formula  system  theory  remark  result
H3PO4-mediated Si–N bond scission in the SiCN model cluster SiF3-NHSi(CH3)3 in water  3 extra explicit H2O, [etchant] = 1 M, associative pathway  ωB97M-V/C-PCM//B3LYP-D4  this method missed its lab check; the change with temperature is unreliable; rough, as its top isn't a saddle; ωB97M-V's Si-N barriers are far below those from measured etch rates  log10 of the Eyring rate per bond in s⁻¹ (80 °C, 1 mol/L of etchant) 2.9; log10 of the Eyring rate per bond in s⁻¹ (160 °C, 1 mol/L of etchant) 5.0
OH⁻-induced splitting of Si(GeH3)(OH)2-GeH3 (SiGe model cluster) at its Si–Ge bond under aqueous conditions  2 extra explicit H2O, [etchant] = 1 M, associative pathway  ωB97M-V/C-PCM//B3LYP-D4  this method missed its lab check; the change with temperature is unreliable; ωB97M-V's barriers for Ge and SiGe are far above those from measured etch rates  log10 of the Eyring rate per bond in s⁻¹ (80 °C, 1 mol/L of etchant) 5.3
attack of F⁻(aq) that cleaves the Hf–O linkage in Hf(OSiH3)2(OH)–OSiH3 (a molecular model of hafnium silicate)  3 added explicit waters, c(etchant) = 1 mol/L, via initial addition of the new group to the metal  ωB97M-V/C-PCM//B3LYP-D4  this method missed its lab check; the change with temperature is unreliable; the metal has fewer neighbors than in many solids, so may react far more easily than its film; the metal may hold too few waters; ωB97M-V's barriers on metals are below measured ones; forms with a further bridge, which can be much lower, were left out  log10 of the Eyring rate per bond in s⁻¹ (80 °C, 1 mol/L of etchant) 1.4
HF-mediated Si–O bond scission in the SiO2 model cluster Si(OH)2F-OSiH3 in water  4 extra explicit H2O, [etchant] = 1 M, associative pathway  r²SCAN-D4/SMD//B3LYP-D4  this method missed its lab check; the change with temperature is unreliable  log10 of the Eyring rate per bond in s⁻¹ (80 °C, 1 mol/L of etchant) 6.4
the aqueous cleavage of the Ti-N bond of TiF3-NH2 (a cluster model of the oxidised surface of a nitride of Ti) by HF2⁻  3 further explicit waters, etchant at 1 mol/L, a path on which the metal first binds the new group  PBE0-D3(BJ)/SMD//B3LYP-D4  this method missed its lab check; the change with temperature is unreliable; another path, with a much lower barrier, may be taken instead; the metal has fewer neighbors than in many solids, so may react far more easily than its film; the metal may hold too few waters; ωB97M-V's barriers on metals are below measured ones  log10 of the Eyring rate per bond in s⁻¹ (80 °C, 1 mol/L of etchant) 6.1
aqueous-phase hydrolysis of the Ta-O linkage by water in the TaO(OH)2-OTaO(OH)2 cluster representing Ta2O5  1 extra explicit H2O, pure water, hydrolysis  ωB97M-V/C-PCM//B3LYP-D4  this method missed its lab check; the change with temperature is unreliable; rough, as its top isn't a saddle; the metal has fewer neighbors than in many solids, so may react far more easily than its film; the metal may hold too few waters; ωB97M-V's barriers on metals are below measured ones; forms with a further bridge, which can be much lower, were left out  log10 of the Eyring rate per bond in s⁻¹ (80 °C, in pure water) -0.8; log10 of the Eyring rate per bond in s⁻¹ (160 °C, in pure water) 1.5
HBr-mediated Al–As bond scission in the AlAs model cluster AlCl2(H2O)-AsH2 in water  3 more waters included explicitly, 1 mol dm⁻³ etchant with its components already associated, proceeds directly with no adduct  ωB97M-V/C-PCM//B3LYP-D4  this method missed its lab check; the change with temperature is unreliable; another path, with a much lower barrier, may be taken instead; the metal has fewer neighbors than in many solids, so may react far more easily than its film; the metal may hold too few waters; ωB97M-V's barriers on metals are below measured ones  log10 of the Eyring rate per bond in s⁻¹ (80 °C, 1 mol/L of preassociated etchant) 6.7
Si–N bond cleavage by F⁻ in the silicon nitride cluster model Si(NH2)3-NH2 in aqueous solution  1 extra explicit H2O, etchant concentration 1 mol/L, stepwise via adduct  ωB97M-V/C-PCM//B3LYP-D4  this method missed its lab check; the change with temperature is unreliable; with so few waters the barrier may be far off; ωB97M-V's Si-N barriers are far below those from measured etch rates  log10 of the Eyring rate per bond in s⁻¹ (80 °C, 1 mol/L of etchant) 1.3
ZrF3-NH2 + HF/H3O⁺ reaction (aq, Zr–N cleavage, cluster model of oxidized Zr nitride surface)  1 M pre-complexed etchant, +3 explicit H2O, new metal-ligand bond forms first  r²SCAN-D4/SMD//B3LYP-D4  this method missed its lab check; the change with temperature is unreliable; the metal has fewer neighbors than in many solids, so may react far more easily than its film; the metal may hold too few waters; ωB97M-V's barriers on metals are below measured ones  log10 of the Eyring rate per bond in s⁻¹ (80 °C, 1 mol/L of preassociated etchant) 5.3
breaking by OH⁻ in the presence of N(CH3)4⁺, in water, of the Si-Si bond of an edge Si(OH)F-Si on a ten-atom silicon cage capped with H (a (100)-face cluster model of silicon)  extra explicit H2O: 3, etchant: 1 mol/L, preassociated, mechanism: associative  PBE0-D3(BJ)/SMD//B3LYP-D4  this method missed its lab check; the change with temperature is unreliable  log10 of the Eyring rate per bond in s⁻¹ (80 °C, 1 mol/L of preassociated etchant) 3.6
cleavage of the Sn–O bond in the tin-oxo resist model cluster Sn(CH3)(OH)2-OSn(OH)2CH3 by aqueous HF  3 added explicit waters, c(etchant) = 1 mol/L, via initial addition of the new group to the metal  LC-ωPBE-D3(BJ)/SMD//B3LYP-D4  this method missed its lab check; the change with temperature is unreliable; the metal has fewer neighbors than in many solids, so may react far more easily than its film; the metal may hold too few waters; ωB97M-V's barriers on metals are below measured ones; forms with a further bridge, which can be much lower, were left out  log10 of the Eyring rate per bond in s⁻¹ (80 °C, 1 mol/L of etchant) 8.9
H2F3⁻-mediated Si–N bond breaking in the Si(NH2)2(OH)-N(SiH3)2 cluster model of silicon nitride in water  3 extra explicit H2O, [etchant] = 1 M, associative pathway  LC-ωPBE-D3(BJ)/SMD//B3LYP-D4  this method missed its lab check; the change with temperature is unreliable; probably overstates the barrier, as another protonated group would leave first; ωB97M-V's Si-N barriers are far below those from measured etch rates  log10 of the Eyring rate per bond in s⁻¹ (80 °C, 1 mol/L of etchant) 1.2